Simulation summary

DFT (r2SCAN) gives an In atom (bonded to 5 O; to 4 O without the defect; 3.89 Å from the defect) at interstitial H (charge -1; as H on metal; nearest metals Ga at 1.5 Å, Ga at 2.5 Å, In at 2.6 Å, In at 3.0 Å and In at 3.1 Å) in a-In–Ga–Zn–O with cation ratio In:Ga:Zn = 2:2:1 (remark: such values missed their lab check, which had only other elements; a learned potential made the glass; usually not the lowest form at this charge; includes a lasting rearrangement of the glass) a quadrupole coupling C_Q of ¹¹⁵In of -227 MHz and a field-gradient asymmetry η of 0.26.
hybrid DFT (HSE06) gives a complex of iron in an interstitial position and substitutional boron in elemental silicon-I (lowest-energy structure taken separately for each charge) a relaxation volume (charge +1, Fermi level at the valence band top) of -9.5 Å³, a relaxation volume (charge +1, Fermi level at the conduction band bottom) of -12.3 Å³, a slope of the formation energy with tensile biaxial strain in the (001) plane (charge +1, Fermi level at the valence band top, minimum over orientations) of 69 meV/%, a slope of the formation energy with tensile biaxial strain in the (001) plane (charge +1, Fermi level at the valence band top, maximum over orientations) of 75 meV/%, a slope of the formation energy with tensile strain under uniaxial stress along [110] (charge +1, Fermi level at the valence band top, minimum over orientations) of 22 meV/% and a slope of the formation energy with tensile strain under uniaxial stress along [110] (charge +1, Fermi level at the valence band top, maximum over orientations) of 49 meV/%.
DFT-PBEsol gives sphalerite-type GaN with Mg and Si occupying 4.17% and 4.17% of the cation sublattice, respectively (zero external stress, random alloy modelled by one Ga₄₄Mg₂Si₂N₄₈ SQS) (remark: not checked against measurements) an energy relative to the wurtzite phase of 18.9 meV per formula unit.
LAK on r2SCAN geometries gives an O atom (bonded to 2 In and 1 Ga at 1.82 to 2.20 Å) in a-InGaZnO₄ cooled at a rate of 270 × 10¹² K/s (quenched sample no. 2, free of defects) (remark: such values missed their lab check; a learned potential made the glass) a quadrupole coupling C_Q of ¹⁷O of 5.22 MHz.
BEEF-vdW on rev-vdW-DF2 geometries predicts that an ordered monolayer of the carboxylic acid C7H5F9O2 (R-COOH → RCOO* + H*, R = 1H,1H,2H,2H-perfluorohexyl, H* on a surface anion) on bare (111) surface of Cu₂O (2.15 molecules/nm², 2 per cell) (remark: not checked against measurements; a non-stoichiometric surface may be more stable; protons moved, so the layer isn't quite the equation's product; includes a rearrangement of the surface) has a reaction energy per molecule (from the uncoated surface and the gas, negative if favourable) of -1.79 eV.
r2SCAN-D4 on a saddle from the learned potential OrbMol-v2 gives the gas-phase oxidative addition Rh(EtCp) + H2 → RhH2(EtCp) (remark: not checked against measurements; DFT didn't confirm this saddle) a transition-state electronic energy relative to the separated reactants (triplet path, step 1 of 2) of -0.8 kJ/mol.
rev-vdW-DF2//r2SCAN+rVV10 gives the reaction N2H4(g) → NH2* + NH2* (dissociative adsorption; NH2 goes to the N rest atom and NH2 to the Ga adatom) at an adatom and the nearest rest atom (bare Ga and bare N) on clean (2×2)-reconstructed GaN(000-1) with gallium adatoms (1.05 nm² surface cell) (remark: not checked against measurements) an adsorption energy before reaction (negative if bound) of -1.62 eV and a reaction energy (from the separated reactants to the product) of -2.69 eV.
LAK on r2SCAN geometries predicts that a Ga atom (bonded to 5 O; 3.04 Å from the defect) at interstitial H (charge -1; as a hydroxyl; nearest metals Zn at 2.5 Å, Zn at 2.5 Å, Zn at 2.6 Å, Zn at 2.8 Å and Zn at 3.0 Å) in a-In–Ga–Zn–O with cation ratio In:Ga:Zn = 1:3:6 (remark: such values missed their lab check; a learned potential made the glass; it may ionize in a larger cell; metals trap two of the electrons, and in HSE06 such forms are almost never as stable as charge +1; the sign means little, as η is near 1) has a quadrupole coupling C_Q of ⁷¹Ga of -11.4 MHz.
r2SCAN+rVV10 predicts that a freestanding (111)-oriented HfO₂ thin film 8 cation layers thick, cut from the ferroelectric orthorhombic Pca2_1 phase (P along c, adsorption of 1 OH⁻ on the P+ surface and 1 H⁺ on the P− surface per 45 Å²) (remark: not checked against measurements) has a spacing between cation layers 1 and 2 (counted from the polarization's positive face) of 2.950 Å, a spacing between cation layers 2 and 3 (counted from the polarization's positive face) of 2.934 Å, a spacing between cation layers 3 and 4 (counted from the polarization's positive face) of 2.938 Å, a spacing between cation layers 4 and 5 (counted from the polarization's positive face) of 2.939 Å, a spacing between cation layers 5 and 6 (counted from the polarization's positive face) of 2.938 Å and a spacing between cation layers 6 and 7 (counted from the polarization's positive face) of 2.943 Å.
ωB97M-V/SMD//B3LYP-D4 predicts that the first transition state for Si-O bond breaking in aqueous etching of SiO₂ (cluster model SiF₃-OSi(OH)₃, H2O attack assisted by HF) (3 further explicit waters, etchant at 1 mol/L, associative path; at this point: Si-O forms and H transfer) has a Si-O Wiberg bond order (bond to the leaving group) of 0.75, an intrinsic atomic orbital charge on the central Si of 2.08 e, an intrinsic atomic orbital charge on the leaving O of -1.02 e and a Si-O Wiberg bond order (forming bond) of 0.24.
rev-vdW-DF2 gives Pd_4 supported on hydroxylated α-Al₂O₃ (0001) with 15.3 bridging OH/nm² (most stable configuration found, no reaction with the surface) (remark: the same calculation in r2SCAN+rVV10 missed its lab check; a much lower form may have been missed) a binding energy per atom against isolated adatoms (positive if bound) of 0.94 eV, an energy to detach one atom as an isolated adatom of 1.98 eV, an energy per atom relative to the bulk metal of 1.87 eV, a binding energy per atom against free atoms (positive if bound) of 2.16 eV and an energy to split into adsorbed clusters of 2 and 2 atoms of 3.44 eV.
transition-state theory on optB88-vdW//r2SCAN+rVV10 gives the reaction RuCp2 → C10H9Ru* + H* (by C-H scission, with the H going to the surface's N; RuCp2 = bis(cyclopentadienyl)ruthenium) at a full inhibitor layer of ethanol (bound by EtOH → C2H5O* + ½ H2; 6.7 per nm²) on bare TiN(100) (1.78 nm² cell, gas at 10 Pa) (remark: not checked against measurements; from a constrained structure, not a true saddle; the final products' energy is unknown; with estimated vibrations) a log10 of the net rate per site in s⁻¹, ignoring competing reactions (150 °C) of -44.9, a log10 of the net rate per site in s⁻¹, ignoring competing reactions (250 °C) of -36.2 and a log10 of the net rate per site in s⁻¹, ignoring competing reactions (350 °C) of -30.3.
rev-vdW-DF2 predicts that HfCp(NMe2)3 adsorbed on Ru(0001), with a quarter layer of O in hcp hollows (2×2) (adsorbed without dissociation, 0.99/nm²) has a shortest bond from adsorbate Hf to surface O of 2.19 Å.
harmonic transition-state theory on optB88-vdW//rev-vdW-DF2 gives the reaction C2* → 2 C* on Mo(110) precovered with 10.7 O per nm² (surface cell area 1.12 nm²) (remark: the same calculation in rev-vdW-DF2 missed its lab check on clean surfaces' barriers; the layer has a lower arrangement that the search missed; the layer rearranges into a higher form than its reference, and a lower one may exist) a log10 of the backward rate constant in s⁻¹ (300 °C, per site at unit coverages) of -6.0.
r2SCAN-D4/SMD//B3LYP-D4 gives the aqueous cleavage of the Al-N bond of Al(OH)2(H2O)-NHAl(OH)2(H2O) (a cluster model of AlN) by NH2OH (by its O) (3 additional explicit H₂O, etchant at 1 mol L⁻¹, path starting with binding of the new group at the metal center) (remark: this method missed its lab check; the change with temperature is unreliable; the metal has fewer neighbors than in many solids, so may react far more easily than its film; the metal may hold too few waters; ωB97M-V's barriers on metals are below measured ones; forms with a further bridge, which can be much lower, were left out) a log10 of the Eyring rate per bond in s⁻¹ (80 °C, 1 mol/L of etchant) of 4.4.
scalar-relativistic MP2 gives a single gas-phase pair of neutral Se and Xe atoms (lowest electronic state found, classical scattering, repulsive part of the potential, vs. center-of-mass energy) (remark: not checked against measurements) a momentum-transfer cross section (at 100 eV) of 5.33 Å² and a momentum-transfer cross section (at 300 eV) of 3.28 Å².
r2SCAN+rVV10//rev-vdW-DF2 predicts that H₂/C54-TiSi₂(131) (Si/Ti-terminated, axis convention a < b < c) (remark: the same calculation in rev-vdW-DF2 missed its lab check) has an adsorption energy (negative if bound) of -0.43 eV.
transition-state theory on r2SCAN+rVV10 predicts that the reaction O-H* + (O)2AlMe* → (O)3Al* + CH4 (later ligand exchange; following O-H* + AlMe3 → O-AlMe2* + CH4 and then O-H* + O-AlMe2* → (O)2AlMe* + CH4; the grafted Al is bonded to two O and one OH of the surface) on amorphous SiO₂ with 4.1 OH/nm² (1.45 nm² surface cell) (remark: this method missed its lab check on barriers; one patch of a glass that a learned potential made) has a log10 of the rate constant of crossing the barrier in s⁻¹ (100 °C) of 0.5, a log10 of the rate constant of crossing the barrier in s⁻¹ (200 °C) of 3.0, a log10 of the rate constant of crossing the barrier in s⁻¹ (300 °C) of 4.6 and a log10 of the rate constant of crossing the barrier in s⁻¹ (400 °C) of 5.8.
HSE06 on r2SCAN+rVV10 geometries gives wurtzite Al0.67Sc0.33N with La on 12.5% of the cation sites (stress-free, one quasi-random Al26Sc16La6N48 cell, lowest unconstrained path found for polarization reversal in 48 formula units) (remark: not checked against measurements) a switching barrier of 33.2 meV per formula unit.
DFT (r2SCAN) gives an O atom (bonded to 1 In, 1 Ga and 2 Zn; 3.92 Å from the defect) at interstitial H (charge -1; as H on metal; nearest metals In at 1.9 Å, Ga at 2.0 Å, Ga at 2.1 Å, Ga at 2.8 Å and Zn at 3.4 Å) in a-In–Ga–Zn–O with cation ratio In:Ga:Zn = 4:2:3 (remark: not checked against measurements; a learned potential made the glass; usually not the lowest form at this charge; without the cell's charged background, about 0.2 eV higher per unit of positive charge; with the core hole its sign may differ) an initial-state O 1s binding-energy shift (relative to its element's mean in the defect-free film) of 0.12 eV and an initial-state O 1s binding-energy shift (relative to the same atom without the defect) of -0.24 eV.
PBE0-D3(BJ)//ωB97X-D3(BJ) gives HOSO₃⁺ formation from gas-phase H₂SO₄ (e⁻ + H₂SO₄ → HOSO₃⁺ + H + 2e⁻) (parent molecule: sulfuric acid) (remark: not checked against measurements) a thermochemical threshold energy at 0 K of 16.37 eV.
DFT (r2SCAN) gives an extra Mg atom in amorphous Ta36Si14N50 (relaxed from the largest voids, mean over sites) (remark: a learned potential made the glass) a Bader charge of Mg (at rest) of 1.71 e, a Bader volume of Mg (at rest) of 5.1 Å³, a magnetic moment of Mg (at rest) of 0.0 μB and a distance from Mg to its nearest atom (at rest) of 2.02 Å.
PBE0-D3(BJ)//ωB97X-D3(BJ) predicts that the gas-phase dissociative ionization e⁻ + Zn(OH)(dmap) → Zn(OH) + dmap⁺ (rearranged) + 2 e⁻ (dmap: 1-dimethylamino-2-propoxo) (remark: not checked against measurements) has a thermochemical threshold energy at 0 K of 8.95 eV.
DFT-PBEsol gives MgAl2Si2 (P-3m1) (r2SCAN structure) a ballistic conductance per area (across the (0001) plane) of 0.195 ×10¹⁵ S/m², a ballistic conductance per area (across the (10-10) plane) of 0.210 ×10¹⁵ S/m², a ballistic conductance per area (across the (11-20) plane) of 0.211 ×10¹⁵ S/m² and a ballistic conductance per area (across the (10-11) plane) of 0.209 ×10¹⁵ S/m².